formula; space group; case; theory; remark; result
bixbyite In2O3; Ia-3; interstitial F, net spin 1 μB at charge 0 and 0 μB at charge -1; r²SCAN; "one vibration describes it poorly; from an extrapolated curve; such barriers missed their lab check, and real ones can be far lower"; electron capture barrier from Marcus theory (initial charge state 0) 0.01 eV
ZnS; F-43m; in tension along [110], other stresses relaxed; RPBE; not checked against measurements; engineering tensile strain at peak stress 25 %